First-principles data

| compound | symmetry | theory | remark | mixing energy relative to FeNiAs and FeNiSb in the P-62m structure [meV/atom] |
|---|---|---|---|---|
| hexagonal Fe3Ni3Sb2As | P-6 | SevenNet-0 (machine-learned potential) | not the ground state; doubtful: the cell and its end members may not have kept one structure | -44.55 |